Computed values

compound, system, theory, remark, BDE(0 K) [eV]
the gas-phase dissociation SbHBr → SbBr + H, -, r²SCAN-D4//ωB97X-D3(BJ), not checked against measurements, 2.47
gas-phase dissociation Zn(vinyl)2 → Zn(vinyl) + C2H3, -, r²SCAN-D4//ωB97X-D3(BJ), not checked against measurements, 3.27
removal of one fluorine atom from an isolated HfF2Cl molecule to leave HfFCl, -, PBE0-D3(BJ)//ωB97X-D3(BJ), not checked against measurements, 6.77
gas-phase dissociation AlMe2(SiH3) → AlMe2 + SiH3, -, PBE0-D3(BJ)//ωB97X-D3(BJ), not checked against measurements, 2.92
gas-phase dissociation ZrCp(NH2)3 → ZrCp(NH2)2 + NH2, -, B2GP-PLYP-D3(BJ)//ωB97X-D3(BJ), not checked against measurements, 4.05
gas-phase dissociation Sb(iPr)Cl2 → Sb(iPr)Cl + Cl, -, B2GP-PLYP-D3(BJ)//ωB97X-D3(BJ), not checked against measurements, 3.43
gas-phase dissociation GeCl3(OPh) → GeCl3 + OPh, -, B2GP-PLYP-D3(BJ)//ωB97X-D3(BJ), not checked against measurements; spin-contaminated, 3.11
dissociation of gaseous Ru(CO)2(NH3) into Ru(CO)(NH3) and CO, -, PBE0-D3(BJ)//ωB97X-D3(BJ), not checked against measurements, 2.05
gas-phase dissociation SiMe3Et → SiMe3 + C2H5, -, PBE0-D3(BJ)//ωB97X-D3(BJ), not checked against measurements, 3.58
gas-phase dissociation Me2CO → CH3CO + CH3, parent molecule: acetone, ωB97M-V//ωB97X-D3(BJ), not checked against measurements, 3.59
the gas-phase dissociation AlCl3(CO) → AlCl2(CO) + Cl, -, CCSD(T)//ωB97X-D3(BJ), not checked against measurements, 5.16
the gas-phase dissociation C6H6 → Ph + H, parent molecule: benzene, PBE0-D3(BJ)//ωB97X-D3(BJ), not checked against measurements, 4.65
gas-phase dissociation AcOMe → CH3CO + OCH3, parent molecule: methyl acetate, PBE0-D3(BJ)//ωB97X-D3(BJ), not checked against measurements, 4.11
gas-phase dissociation HiPr-fmd → iPr-fmd + H, "parent molecule: N,N'-diisopropylformamidine", PBE0-D3(BJ)//ωB97X-D3(BJ), not checked against measurements, 3.95
the gas-phase dissociation Ru(CO)3(PMe3) → Ru(CO)2(PMe3) + CO, -, B2GP-PLYP-D3(BJ)//ωB97X-D3(BJ), not checked against measurements, 2.01
gas-phase dissociation Ru(NMe2)2 → Ru(NMe2) + NMe2, -, B2GP-PLYP-D3(BJ)//ωB97X-D3(BJ), not checked against measurements, 3.03